| crystal | symmetry | case | method | remark | result |
|---|---|---|---|---|---|
| the gas-phase reaction Si(OMe)3(OPh) → Si(OMe)3 + OPh | - | - | CCSD(T)//PBE0-D3(BJ) | not checked against measurements | bond strength as the dissociation enthalpy at T = 298 K 451.1 kJ mol⁻¹ |
| AlH₃(N(CH₃)₃)* → AlH₃* + N(CH₃)₃* on the Al-terminated Al₃Ti(110) surface | - | - | rev-vdW-DF2 | this method missed its lab check | Ea from the adsorbed reactant 0.57 eV; transition-state level on the energy profile, with the gas-phase reactant as zero -0.89 eV |
| the reaction RuOF* → RuF* + O* on Ru(0001) precovered with 3.9 O per nm² | - | 1.02 nm² cell | RPBE//rev-vdW-DF2 | - | Ea from the adsorbed reactant 0.32 eV; reverse reaction barrier with respect to separately adsorbed products 0.54 eV; ΔEa,app (covered − clean), with gas-phase reference states 0.76 eV |
| pristine Cu(111) | - | reaction Ru(dmbd)(CO)3 → Ru(dmbd)(CO)2* + CO* (Ru(dmbd)(CO)3 = tricarbonyl(2,3-dimethylbutadiene)ruthenium) at a full inhibitor layer of acetylacetone (enol) (bound by Hacac → C5H7O2* + ½ H2; 2.7 per nm²), 1.48 nm² supercell | r²SCAN+rVV10 | the inhibitors move aside, over an unknown barrier | reacting Ru–C bond distance at the saddle point 2.72 Å; reacting C–Cu bond distance at the saddle point 3.33 Å |
| gaseous CoCl(NH2) | - | name: amidochlorocobalt | B2GP-PLYP-D3(BJ)//ωB97X-D3(BJ) | not checked against measurements; an electronic state is unsure; a ground state's spin is unsure | adiabatic IP 9.27 eV |
| diamond cubic Si | Fd-3m | vacancy of Si, net spin 0 μB at charge +2 and 1 μB at charge +1 | r²SCAN | one charge would lose its carrier to a band; may be wrong, to judge by measurements | generalized coordinate change ΔQ, charge states +2/+1 1.59 amu^½ Å; maximum atomic displacement between charge states +2 and +1 0.13 Å |
| ZrSi2 | Cmcm | Cl on Si's site, the 4c Si site whose nearest neighbor is Si at 2.60 Å | RPBE + defect scattering theory | not checked against measurements | orientationally averaged specific residual resistivity (dilute limit) 49.5 μΩ cm per at.% |
| SiH₂SiH₂ dissociation (SiH₂SiH₂* → 2 SiH₂*) on the Si termination of IrSi(011) (b < a < c setting) | - | - | r²SCAN+rVV10//rev-vdW-DF2 | the same calculation in rev-vdW-DF2 missed its lab check; an adsorbate has partly split; a pose with a barely broken bond is lower | Ea from the adsorbed reactant 0.47 eV |
| Si0.5Ge0.5(100)-(2×1), with one H on each dimer atom versus amorphous HfO2 with 6.7 OH per nm² | - | initial uptake of tetrakis(dimethylamido)hafnium after the inhibitor (dimethylamino)trimethylsilane (100 Pa; a full layer wherever it stays), precursor at 10 Pa | transition-state theory on r²SCAN+rVV10 (no better than guessing on published processes) | this method missed its lab check on sticking probabilities; first steps on ideal surfaces, not a film's selectivity; one patch of a glass that a learned potential made; the limits are for a further step that takes 1 s or no time; this approach missed its lab check on selectivity; uptake on H-terminated SiGe may be too low; uptake on HfO2 is rough | lower bound on log10 of the ratio of the uptake rate on H-terminated SiGe to that on HfO₂ at 150 °C 1.9; lower bound on log10 of the ratio of the uptake rate on H-terminated SiGe to that on HfO₂ at 250 °C 2.5; upper bound on log₁₀[r_uptake(H-terminated SiGe)/r_uptake(HfO₂)] at T = 150 °C 14.9; upper bound on log₁₀[r_uptake(H-terminated SiGe)/r_uptake(HfO₂)] at T = 250 °C 13.1 |
| magnesium-doped Hf₀.₅Zr₀.₅O₂ in the polar Pca2_1 phase, Mg on 3.12% of cation sites with compensating V_O on 1.56% of O sites | - | film orientation (111), biaxial strain 0%, one Zr₁₆Hf₁₅MgO₆₃ SQS, switching path: uniform, via Pbcm, oxygen through the cation planes | HSE06 on r²SCAN+rVV10 geometries | not checked against measurements | ferroelectric switching barrier 172.2 meV per formula unit |
| interstitial O near the interface of HfO2/SiO2 on Si(001) | - | 6.5 Å into the Si from interface 1, the upper (001) face of Si against SiO2, bonded to 2 Si at charge 0 | r²SCAN | one site in one model; shallow levels aren't counted | stable charge state throughout the Si band gap 0.00 e |
| substrate-free Hf₀.₅Zr₀.₅O₂ film 6 cation layers thick, cut parallel to the (001) plane of the tetragonal P42/nmc crystal | - | indexed with a = 3.6 Å, b = 3.6 Å, c = 5.2 Å, alternating Hf/Zr planes, (1×2) surface cell, unpassivated | HSE06 on r²SCAN+rVV10 geometries | not checked against measurements; it may have no barrier to the lower form; only metastable | surface energy γ (mean of both faces) 1.3 J m-2; energy with respect to the bulk monoclinic (P21/c) phase 470.5 meV per cation; vacuum-level difference ΔE_vac between the two sides (absolute value) 0.00 eV |
| 180° wall with an (010) wall plane in the polar o-phase (Pca2_1) of ZrO₂ | - | tetragonal distortion pattern preserved, polar layers offset by half a unit cell, strain perpendicular to the polar axis of 0% along a and -1.5% along b | r²SCAN+rVV10 | - | mean Zr bond length inside a domain 2.154 Å; Zr mean bond length (domain wall) 2.189 Å; mean Zr bond length at the transition state for domain-wall motion 2.236 Å |
| amorphous SiO₂ with 4.1 OH/nm² | - | reaction O-H* + Ru(tmm)(CO)3 → O-Ru(CO)3(tmm·H)* (Ru(tmm)(CO)3 = tricarbonyl(trimethylenemethane)ruthenium) at a full inhibitor layer of trimethoxy(propyl)silane (bound by Si(nPr)(OMe)3 + H* → SiC5H13O2* + CH4O; 2.8 per nm²), less one molecule per cell,, at a gas pressure of 10 Pa, in a 1.45 nm² simulation cell | transition-state theory on ωB97M-V//r²SCAN+rVV10 | not checked against measurements; an unconfirmed saddle; one patch of a glass that a learned potential made; the product can fall back, so it assumes a further step that takes 1 s; the slab has a lower form; with estimated vibrations | log10(r_net / s⁻¹) per site at 150 °C, competing reactions neglected -10.4; log10(r_net / s⁻¹) per site at 250 °C, competing reactions neglected -10.3; log10(r_net / s⁻¹) per site at 350 °C, competing reactions neglected -11.0 |
| non-polar orthorhombic HfO₂ (space group Pbcn) doped with 3.12 cat.% Mg and charge-balanced by oxygen vacancies on 1.56% of oxygen sites | - | polar-phase (001) in-plane lattice, ε∥ = 0%, this phase in its lowest-energy epitaxial orientation, single quasirandom Hf₃₁MgO₆₃ supercell | r²SCAN | not checked against measurements | smallest of the three pseudocubic lattice parameters 5.028 Å; pseudocubic lattice parameter bpc, with apc ≤ bpc ≤ cpc 5.239 Å; longest pseudocubic lattice parameter 5.629 Å |
| gaseous WF3Cl2 | - | name: dichlorotrifluorotungsten | binary-encounter-Bethe (BEB) theory on Hartree-Fock orbitals with an ωB97M-V threshold | not checked against measurements; Hartree-Fock's electronic state may differ from DFT's | total cross section for ionization by electron impact at 10 eV 0.0338 Å²; total cross section for ionization by electron impact at 12 eV 0.156 Å²; total cross section for ionization by electron impact at 15 eV 0.671 Å²; total cross section for ionization by electron impact at 20 eV 2.62 Å²; total cross section for ionization by electron impact at 30 eV 6.42 Å²; total cross section for ionization by electron impact at 50 eV 10.1 Å² |